Simulation summary

compound & symmetry & case & functional & remark & result \\
\hline
bond-breaking step that turns adsorbed CH$_{2}$CHCH into adsorbed CHCHCH plus hydrogen adatom on Ni/Si-terminated NiSi(111) & - & - & harmonic transition-state theory on rev-vdW-DF2 & this method missed its lab check on barriers & log10 of the forward rate coefficient in s⁻¹ at 200 °C 5.8; log10 of the forward rate coefficient in s⁻¹ at 300 °C 7.1; log10 of the forward rate coefficient in s⁻¹ at 400 °C 8.0; log10 of the reverse rate coefficient in s⁻¹ per surface site at 300 °C, for unit coverages of the reacting species 3.5 \\
c-elemental silicon & - & C$_\text{i}$-C$_\text{Si}$ associate, charge 0, spin 1, about D2d symmetry, nucleus: Si with 4 Si at 2.35 to 2.36 Å, 9.24 Å from the atom with the most spin, mean of 8 alike & PBEsol on HSE06 geometries & - & N↑ − N↓ in the atom's Voronoi cell 0.005 electrons \\
amorphous Si$_{3}$N$_{4}$ film surface with NH$_{2}$ and NH site densities of 4.3 and 4.3 nm⁻², respectively & - & reaction [C4H11N]* + MoCl5 → [C4H11N]·MoCl5 at a full inhibitor layer of butylamine (bound by BuNH2 → C4H11N*; 1.7 per nm²), less one molecule per cell,, 1.16 nm² of surface per supercell & HSE06-D3(BJ)//r2SCAN+rVV10 & not checked against measurements; its edge-sharing tetrahedra may be unusually reactive; its electronic state is in doubt; one patch of a glass that a learned potential made; the slab has a lower form & transition-state energy referenced to the reactants at infinite separation 0.53 eV; activation barrier relative to the adsorbed state 2.42 eV \\
InGaZnO$_{4}$ (amorphous, quench rate = 270 K/ps) & - & In atom (neighbours O at 2.10, 2.16, 2.22, 2.23, 2.24 and 2.27 Å; nearest metal Zn at 3.10 Å; 5.0 Å from the defect) at an O vacancy (charge +1; the missing O was bonded to 2 In, 1 Ga and 1 Zn; nearest metals Ga at 1.9 Å, Zn at 2.0 Å, In at 2.2 Å, In at 2.3 Å and Ga at 3.7 Å) & LAK on r2SCAN geometries & not checked against measurements; a learned potential made the glass; it may ionize in a larger cell; the isotropic part lacks core polarization; this form is never the stable one in HSE06 & ¹¹⁵In hyperfine tensor average (A$_{xx}$ + A$_{yy}$ + A$_{zz}$)/3 208 MHz; smallest-magnitude eigenvalue of the In-115 hyperfine matrix 205 MHz; ¹¹⁵In hyperfine coupling tensor principal component (intermediate in magnitude) 205 MHz; largest-magnitude eigenvalue of the In-115 hyperfine matrix 215 MHz \\
HfO2/SiO2 on Si(001) (model 2) & - & O atom (bonded to 2 Si at 1.63 to 1.67 Å with an angle of 130°; 3.3 Å from the defect's centre; 1.1 Å into the amorphous SiO2 from the Si/SiO2 interface at the channel's lower face) at a Si dangling bond (backed by three Si) (charge 0; spin moment 1 μB; 0.6 Å into the Si from the Si/SiO2 interface at the channel's lower face) in a stack & r2SCAN ΔSCF on HSE06 geometries & atoms' shifts narrowly missed their lab check; one small model of the interface; the mean of any spin-split line & shift in the oxygen 1s binding energy from its average in the interior of the amorphous SiO$_{2}$ on the channel's upper face in the structure without the defect -1.05 eV \\
HfZrO4 & Cmmm & Bi on Hf's site, with the pure elements as reservoirs & r2SCAN with HSE06 band edges & not checked against measurements & E$_{form}$ (E$_{F}$ at midgap) 8.06 eV; ground-state defect charge for E$_{F}$ − E$_{V}$ = E$_{g}$/2 -1 e \\
vitreous TiO$_{2}$ & - & reaction Ti-O + H2 → Ti-H + H-O of one molecule with one Ti-O bond, breaking one 1.87 Å bond, chosen for its low saddle-point energy, between an attacked Ti with 5 O ligands and a leaving O linking 3 Ti at 101° and 124° to the bond & rev-vdW-DF2 on r2SCAN+rVV10 geometries & the same calculation in r2SCAN+rVV10 missed its lab check on reaction energies; a learned potential made the glass; other bonds change too; the search is unsure in glasses with a metal; reducing the cations instead may be far more favourable; the attacked bond doesn't fully break & energy of reaction from the separated gas molecule and glass, negative when energetically favored 0.84 eV \\
gas-phase reaction SnF4 + NH3 → SnF3(NH2) + HF & - & - & ωB97M(2)//PBE0-D3(BJ) & not checked against measurements & reaction enthalpy at 298 K 22.5 kJ mol⁻¹ \\
alpha-quartz germanium(IV) oxide & P3$_{1}$21 & V$_\text{Ge}$ defect, charge -1, spin 1/2, about C1 symmetry, nucleus: Ge with 4 O at 1.74 to 1.77 Å, 1.77 Å from the atom with the most spin & DD-PBE0 on HSE06 geometries & this charge is never the stable one; the isotropic part lacks core polarization & isotropic component of the germanium-73 hyperfine tensor 26.8 MHz; b(⁷³Ge) (hyperfine tensor with A∥ = a + 2b) -0.60 MHz \\
one Hf solute atom at a substitutional site 4.0 Å under the FM Co(0001) surface & - & - & r2SCAN+rVV10 on rescaled rev-vdW-DF2 geometries & the same calculation in rev-vdW-DF2 missed its lab check on pure metals & substitution energy ΔE$_{sub}$ (Hf source: solid Hf, Co sink: bulk ferromagnetic Co) 0.39 eV \\
a-InGaZnO (In:Ga:Zn = 1:3:2) & - & O atom (bonded to 1 In and 2 Ga; 3.22 Å from the defect) at interstitial H (charge -1; as a hydroxyl; nearest metals Zn at 2.4 Å, Zn at 2.5 Å, Zn at 2.8 Å, In at 2.9 Å and Ga at 2.9 Å) & r2SCAN & not checked against measurements; a learned potential made the glass; metals trap two of the electrons, and in HSE06 such forms are almost never as stable as charge +1; without the cell's charged background, about 0.2 eV higher per unit of positive charge; with the core hole its sign may differ & initial-state O 1s core-level shift (CLS) from the mean O binding energy in the defect-free film -0.19 eV; O 1s BE shift (initial state only, same atom, defective minus pristine) -0.40 eV \\
the gas-phase ligand exchange Ni(CH2CHCH2)Cp + AlI3 → NiCpI + Al(CH2CHCH2)I2 & - & - & PBE0-D3(BJ)//ωB97X-D3(BJ) & not checked against measurements & enthalpy of reaction at 298 K 26.2 kJ mol⁻¹ \\
free-standing (111) slab of polar orthorhombic (Pca21) HfO$_{2}$ with 5 cation layers & - & bulk P ∥ c, 1×2 cell, 3 × [F⁻(ads) on the +P face, substitutional F_O on the −P face] per 90 Å² cell & r2SCAN+rVV10 & not checked against measurements & mean bond length of fluorine with 2 cation neighbours on the positively polarised face 2.15 Å; mean Bader charge q$_{B}$ of μ_2-F at the surface on the positive side of the polarization -0.77 e; mean bond length of oxygen with 2 cation neighbours on the positively polarised face 2.00 Å; mean Bader charge q$_{B}$ of μ_2-O at the surface on the positive side of the polarization -1.27 e; mean bond length of oxygen with 3 cation neighbours on the positively polarised face 2.17 Å; mean Bader charge q$_{B}$ of μ_3-O at the surface on the positive side of the polarization -1.32 e \\
adsorbed CH$_{3}$CH$_{2}$OH on Mo(110) & - & - & optB88-vdW//rev-vdW-DF2 & the same calculation in rev-vdW-DF2 missed its lab check & adsorption energy ΔE$_{ads}$ (exothermic negative) -0.96 eV; E$_{form}$ (ref. CH$_{4}$(g), H$_{2}$O(g), H$_{2}$(g)) 0.69 eV \\
aqueous oxidation of the Si-P bond of SiH2(OH)-PH2 (a cluster model of phosphorus-doped silicon) by peracetic acid & - & stepwise oxidation mechanism, 3 additional explicit waters, etchant concentration 1 mol/L & ωB97M-V/SMD//B3LYP-D4 & this method missed its lab check; no saddle was found, so a constrained structure stands in for it & G(TS3, Si-O breaking + H transfer) − G(separated reactants) at 25 °C -260.1 kJ mol⁻¹ \\
rutile tin(IV) oxide & - & P$_\text{O}$ defect & r2SCAN with HSE06 band edges & a further charge may be stable; a charge may not be stable; this method missed its lab check & highest stable defect charge state 5 e \\
ion-pair production in the gas phase (e + CBrI$_{3}$ → CI$_{3}$⁺ + Br⁻ + e) & - & - & B2GP-PLYP-D3(BJ)//ωB97X-D3(BJ) & not checked against measurements & thermodynamic threshold (T = 0 K) 6.31 eV \\
AlH(CH$_{3}$)(a) → AlH(a) + CH$_{3}$(a) at the Al-terminated Al$_{3}$Ti(110) surface & - & - & rev-vdW-DF2 & the saddle is mainly another motion than the bond's breaking & d(Al–C) at the transition state for the bond being cleaved 2.07 Å; ν‡ (magnitude of the imaginary frequency, fixed slab) 73 cm^-1; net adsorbate charge at the transition state from Bader analysis -0.32 e; ZPE correction to the forward barrier -0.04 eV \\
4H-SiC & P63mc & O on C's site next to interstitial F, 4H polytype, charge 0, spin 1/2, on the quasi-cubic site of C, about Cs symmetry, nucleus: C with 4 Si at 1.87 to 1.89 Å, 4.46 Å from the atom with the most spin, mean of 2 alike & HSE06 & - & A$_{iso}$(¹³C) 33.5 MHz; dipolar part of the ¹³C hyperfine interaction, (A∥ − A$_{iso}$)/2 1.06 MHz; N↑ − N↓ in the atom's Voronoi cell 0.014 electrons; atomic s spin population ρ$_{s}$ (PAW sphere) 0.004 electrons; p contribution to the site's PAW-sphere spin magnetisation 0.005 electrons \\
surface reaction NH$_{3}$(ads) + O(ads) → NH$_{2}$(ads) + OH(ads) on the Si-terminated (011) surface of MnP-type RhSi (lattice parameters b < a < c) & - & - & optB88-vdW//rev-vdW-DF2 & the same calculation in rev-vdW-DF2 missed its lab check; a lower minimum lies just before the saddle; the top lies below the separated reactants or products & E$_{a}$ relative to separately adsorbed reactants -0.61 eV \\
a-In-Ga-O (cation ratio In:Ga = 1:1) & - & O atom (neighbours Ga at 1.85 Å (which has 4 O), Ga at 1.91 Å (4 O), Ga at 1.91 Å (4 O)), no defects, quench #2, broadening = 1 eV, energy calibrated to expt. ZnO peak & r2SCAN with a full core hole & such values missed their lab check; a learned potential made the glass & photon energy at which the O K-edge absorption cross section first reaches 0.25 Mb 533.14 eV; O K-edge XAS centroid (528–548 eV) 538.69 eV; energy position of peak 1 of 3 in the O K-edge X-ray absorption near-edge structure 535.3 eV; E$_{peak}$ (O K-edge XAS, 2nd of 3 peaks) 541.2 eV; energy position of peak 3 of 3 in the O K-edge absorption spectrum 545.0 eV \\
wurtzite Al$_{0.67}$Sc$_{0.33}$N alloyed with Ca at 2.08% of the metal sites and O at 2.08% of the non-metal sites & - & fully relaxed, single Al$_{31}$Sc$_{16}$CaN$_{47}$O SQS, single domain & r2SCAN+rVV10 & - & clamped-ion piezoelectric constant e33 -0.48 C/m²; e33 − e33^(0), with e33^(0) the clamped-ion term 3.18 C/m²; C33 (clamped-ion) 356 GPa \\
clean (111) facet of Cu & - & reaction MeSO3H → O3SMe* + H* (by O-H scission; MeSO3H = methanesulfonic acid), 0.88 nm² of surface per supercell & RPBE//r2SCAN+rVV10 & r2SCAN+rVV10 missed its lab check on barriers & activation barrier relative to the adsorbed state 0.71 eV; transition-state energy referenced to the reactants at infinite separation 0.94 eV \\
an adlayer of atomic Mo on Si-terminated Mo3Si(110) & - & 1.35 nm² cell & optB88-vdW//rev-vdW-DF2 & not checked against measurements; lies above a mixture of thinner and denser layers in rev-vdW-DF2 & average formation energy per adsorbate with respect to solid Mo, 3.0 adsorbates/nm² 0.83 eV; average formation energy per adsorbate with respect to solid Mo, 5.9 adsorbates/nm² 0.69 eV; average formation energy per adsorbate with respect to solid Mo, 8.9 adsorbates/nm² 0.68 eV; average formation energy per adsorbate with respect to solid Mo, 10.3 adsorbates/nm² 0.64 eV; average formation energy per adsorbate with respect to solid Mo, 11.8 adsorbates/nm² 0.60 eV; average formation energy per adsorbate with respect to solid Mo, 13.3 adsorbates/nm² 0.57 eV \\
diamond (carbon) & - & S$_\text{C}$ defect, charge state +2, free-carrier scattering neglected, defect concentration 1 × 10²⁰ cm⁻³ & PBEsol (partly with r2SCAN force constants) + T-matrix and Boltzmann transport & the same calculation in r2SCAN missed its lab check on dopants that give free carriers; from a small supercell, whose images affect the defect strongly & κ$_{L}$ (300 K, boundary MFP 20 nm) 67.3 W/m·K; κ$_{L}$ (300 K, boundary MFP 100 nm) 196 W/m·K; κ$_{L}$ (300 K, boundary MFP 1000 nm) 468 W/m·K \\
gaseous Mn(CO)3⁻ & - & triplet, anion of: tricarbonylmanganese & ωB97X-D3(BJ) & a ground state's spin is unsure & zero-point energy correction 0.623 eV; smallest harmonic wavenumber 63 cm^-1; maximum harmonic vibrational wavenumber 2004 cm^-1 \\
O on As's site near the interface of Al2O3 on As-terminated In0.5Ga0.5As(001) & - & 4.4 Å into the In0.5Ga0.5As from interface 1, the upper As-terminated (001) face of In0.5Ga0.5As against Al2O3 & r2SCAN & one site in one model; a metastable level in HSE06; includes a wider rearrangement of the stack; the same calculation in HSE06 missed its lab check & trap energy E$_{T}$ − E$_{V}$ for the 0/-1 transition, with respect to the In$_{0.5}$Ga$_{0.5}$As valence band 0.05 eV \\
H$_{3}$PO$_{4}$ attack on the germanium model cluster GeH$_{2}$(GeH$_{3}$)-GeH$_{3}$ with Ge–Ge bond rupture in aqueous solution & - & with 3 extra explicit water molecules and 1 M etchant, via a direct route with no adduct, other than the lowest route identified & LC-ωPBE-D3(BJ)/SMD//B3LYP-D4 & this method missed its lab check; ωB97M-V's barriers for Ge and SiGe are far above those from measured etch rates & effective activation Gibbs energy at 25 °C (maximum rise above the lowest preceding minimum, reactants included) 179.3 kJ mol⁻¹ \\
near-interface Hf interstitial in the m-HfO$_{2}$(001)/a-SiO$_{2}$ stack & - & on the a-SiO$_{2}$ side, 1.1 Å from interface 2, bonds to O: 5 at charge +4, 6 at charge -2 & HSE06 & one site in one model; the defect moves or rebonds away from this site; this method missed its lab check & one third of the trace of the 29Si hyperfine tensor A, atom with the most spin, charge state -1 -186.1 MHz \\
elementary step CH$_{2}$CHC* + * → CHCHC* + H* on tetragonal MoSi$_{2}$(112) with Si termination & - & - & rev-vdW-DF2 & - & d(C–H) at the transition state for the bond being cleaved 1.47 Å; ν‡ (magnitude of the imaginary frequency, fixed slab) 1146 cm^-1; net adsorbate charge at the transition state from Bader analysis -2.21 e; ZPE correction to the forward barrier -0.20 eV \\
Ru(0001) with 1 ML of H in fcc sites & - & F atom (in C4HF6; bonded to C; F-C 1.31 Å; one of 2 alike) of reacted hexafluorobutadiene (turned into C4HF6 (with H from the slab, on Ru)), 0.99 nm⁻² coverage & PBEsol ΔSCF on r2SCAN+rVV10 geometries & not checked against measurements; other products may be lower & F 1s binding energy shift relative to F bonded to C in gas-phase C$_{4}$F$_{6}$ (1.31 Å from its heavy neighbor), with the adsorbate-free surface's work function added -2.12 eV \\
the gas-phase dissociation MoOF⁺ → MoF + O⁺ & - & - & ωB97M-V//ωB97X-D3(BJ) & not checked against measurements & energy change on dissociation at 0 K 11.71 eV \\